Computed values

crystal & symmetry & functional & volume [Å³/atom] \\
\hline
Fe14CoAl & Cmmm & r²SCAN & 11.8 \\